DFT results

crystal; space group; system; functional; result
Mg3Zn2CdS3Se3; P31m, No. 157; ε = +2.4% along [0001], all other strain components zero; HSE06@PBE; computed direct band gap 2.674 eV
NbMoO4; C2/m, No. 12; biaxially strained by -2.4% in the (010) plane; r²SCAN; "near-Fermi-level density of states (DOS, window half-width ≈ 0.4 eV) 0.242 states/eV per atom; strain energy per atom 20.72 meV per atom; mean in-plane stress (negative in compression) -12.63 GPa"
NaLiNb2O6; R3, No. 146; -; GGA-PBEsol; "lattice parameter along the a axis 5.341 Å; unit cell dimension c 13.81 Å; density 4.550 g/cm3; average nearest-neighbour interatomic distance 1.957 Å; minimum first-shell distance around Nb 1.884 Å; largest Nb–ligand distance in the first coordination shell 2.113 Å"
ordered Ti0.5Zr0.5S2; P-3m1, No. 164; biaxially strained by -2.4% in the (0001) plane; LDA; atomic volume 18.3 Å3/atom